Calculated properties

Within r2SCAN+rVV10 with HSE06 band edges, Pm-3m BaZrO3(100) on Fm-3m AgBr(100) is found to have a VBM of BaZrO3 relative to AgBr of -1.64 eV and a CBM of BaZrO3 relative to AgBr of 1.10 eV.